First-principles data

We ran PBEsol on rescaled r2SCAN geometries on an extra H atom in amorphous Ta4N (mean over cells, without zero-point energy) (remark: not checked against measurements; a learned potential made the glass) and found that its solution energy at the most stable site (per atom, from H2 gas) is -0.66 eV.
We ran RPBE on rescaled r2SCAN geometries on an extra Ar atom in amorphous TaN (mean over cells, without zero-point energy) (remark: not checked against measurements; a most stable site has a host atom moved to another place, and a lower one may have been missed; a learned potential made the glass) and found that its solution energy at the most stable site (per atom, from Ar gas) is 4.03 eV.
We ran PBEsol on rescaled r2SCAN geometries on an extra S atom in amorphous Ti42Si8N50 (in one cell, at the most stable site, with nearby atoms Ti 2.37, Ti 2.48, Ti 2.53, Ti 2.57 Å away, without zero-point energy) (remark: not checked against measurements; a site's energy may be too low, if the glass itself settled; a most stable site has a host atom moved to another place, and a lower one may have been missed; a learned potential made the glass) and found that its solution energy at the most stable site (per atom, from triplet S2 gas) is -3.16 eV.
We ran RPBE on rescaled r2SCAN geometries on a single N atom inserted into amorphous Ru₇₀Ta₃₀ (in one cell, at the most stable site, with nearby atoms Ru 2.03, Ta 2.06, Ta 2.07, Ta 2.17, Ru 2.24 Å away, without zero-point energy) (remark: not checked against measurements; a learned potential made the glass) and found that its solution energy at the most stable site (per atom, from N2 gas) is -0.94 eV.
We ran PBEsol on rescaled r2SCAN geometries on an extra C atom in amorphous Ru72B28 (in one cell, at the most stable site, with nearby atoms Ru 1.96, Ru 2.02, Ru 2.03, Ru 2.06, Ru 2.26, Ru 2.37 Å away, without zero-point energy) (remark: not checked against measurements; a site's energy may be too low, if the glass itself settled; a most stable site has a host atom moved to another place, and a lower one may have been missed; a learned potential made the glass) and found that its solution energy at the most stable site (per atom, from diamond) is -0.01 eV.
We ran RPBE on rescaled r2SCAN geometries on a single He atom inserted into amorphous Ti₃₇Al₂₇C₃₆ (in one cell, at the most stable site, with nearby atoms Ti 1.87, Al 2.41, Al 2.48 Å away, without zero-point energy) (remark: not checked against measurements; a learned potential made the glass) and found that its solution energy at the most stable site (per atom, from He gas) is 1.72 eV.
We ran PBEsol on rescaled r2SCAN geometries on a single Br atom inserted into amorphous MoN (in one cell, at the most stable site, with nearby atoms Mo 2.51, Mo 2.52, Mo 2.60, N 2.64, Mo 2.67, N 2.72 Å away, without zero-point energy) (remark: not checked against measurements; a most stable site has a host atom moved to another place, and a lower one may have been missed; a learned potential made the glass) and found that its solution energy at the most stable site (per atom, from Br2 gas) is 0.37 eV.
When an extra C atom in amorphous Ru70Ta30 (mean over cells, without zero-point energy) is calculated with DFT (r2SCAN) (remark: not checked against measurements; a learned potential made the glass), the solution energy at the most stable site (per atom, from diamond) is -0.20 eV.
When an extra C atom in amorphous Ta4N (in one cell, at the most stable site, with nearby atoms Ta 2.12, Ta 2.14, Ta 2.31, Ta 2.32, Ta 2.32, Ta 2.52 Å away, without zero-point energy) is calculated with PBEsol on rescaled r2SCAN geometries (remark: not checked against measurements; a learned potential made the glass), the solution energy at the most stable site (per atom, from diamond) is -1.61 eV.
When a single Cl atom inserted into amorphous Ti₃₅Al₁₅N₅₀ (in one cell, at the most stable site, with nearby atoms Al 2.30, Ti 2.59, Ti 2.60, Al 2.77 Å away, without zero-point energy) is calculated with PBEsol on rescaled r2SCAN geometries (remark: not checked against measurements; a site's energy may be too low, if the glass itself settled; a cell of the glass isn't fully settled; a most stable site has a host atom moved to another place, and a lower one may have been missed; a learned potential made the glass), the solution energy at the most stable site (per atom, from Cl2 gas) is -2.36 eV.